DFT results

K2PuCl6 (C2/m), (001) surface, 12.0 Å film by HISS -> maximum atom-resolved spin moment 3.913 μ_B